Computed values

PBE predicts that rhombohedral Li2TaSbO6 (space group #148) has a density of 6.344 g/cm3, an average nearest-neighbor distance of 1.980 Å, a unit cell dimension a of 5.213 Å, a c-axis lattice parameter of 13.76 Å and a ⟨d⟩ from the Sb site to its 6 NNs of 2.004 Å. PBEsol gives tetragonal LaTi2TaO8 (space group #119) (on the lattice of LaSi2TaO8) an average nearest-neighbor distance of 1.825 Å and a ⟨d⟩ from the Ti site to its 4 NNs of 1.764 Å. TPSS predicts that hexagonal Pt6GeSi2 (space group #189) (-3% uniaxial strain along [11-20]) has a mean density of states in a window of roughly ±0.2 eV centred on EF of 0.212 states/eV per atom. PBE gives orthorhombic La2NiSi6 (space group #38) a mean density of states in a window of roughly ±0.2 eV centred on EF of 0.356 states/eV per atom.